compound & case & theory & remark & Gibbs energy rise at 25 °C (between the two points that set ωB97M-V's barrier) [kJ/mol] \\
\hline
the aqueous cleavage of the Si-Si bond of SiH(SiH3)2-SiH3 (a cluster model of silicon) by two HF & 3 further explicit waters, etchant at 1 mol/L, its parts already together, associative path & B3LYP-D4/C-PCM & this method missed its lab check & 153.1 \\
the aqueous cleavage of the Si-Si bond of SiH2(SiH3)-SiH3 (a cluster model of silicon) by HF2⁻ with NH4⁺ & 3 further explicit waters, etchant at 1 mol/L, its parts already together, associative path & B3LYP-D4/C-PCM & this method missed its lab check & 130.6 \\